crystal & space group & case & functional & remark & surface energy per unit area [J m⁻²] \\
\hline
Mn2CuAl3 & Cmmm, No. 65 & (100) surface plane & r²SCAN & - & 1.7 \\
CaNbO3 & Pnma & (001) surface & GGA-PBEsol & - & 1.3 \\
CO2 & R-3c, No. 167 & (02-21) surface plane & r2SCAN+rVV10 & - & 0.1 \\
HfCuSiAs & P4/nmm, No. 129 & (113) surface plane & r²SCAN & - & 1.5 \\
Pt8Cd & I4/mmm, No. 139 & (100) surface plane & r²SCAN & - & 1.8 \\
BaMg11Al & C2/m, No. 12 & (13-1) surface plane & r²SCAN & - & 0.8 \\
Ag7Cd & Fm-3m, No. 225 & (110) surface plane & r²SCAN & - & 1.0 \\
Sr6Ga5N & R-3c, No. 167 & (10-11) surface plane & r²SCAN & - & 0.8 \\
Zr2ZnN & Cmcm, No. 63 & (010) surface plane & r²SCAN & - & 1.7 \\
La9Al5S21 & R3, No. 146 & (01-12) surface plane & r²SCAN & - & 0.8 \\
LiMgAlSe3 & Cc, No. 9 & (001) surface plane & r²SCAN & perhaps lowered by a distortion & 0.6 \\
Hf4N3 & C2/m, No. 12 & (31-1) surface plane & r²SCAN & - & 1.7 \\
Tl2HfSe3 & P21/m & (20-1) surface & r2SCAN+rVV10 & - & 0.3 \\
beta1-NiZn & - & (100) surface plane, no spin & r²SCAN & - & 2.0 \\
ZrOsGe & P-62m, No. 189 & (11-21) surface plane & r²SCAN & - & 1.8 \\
Ta5W3 & P4/mmm, No. 123 & (210) surface plane & r²SCAN & - & 3.2 \\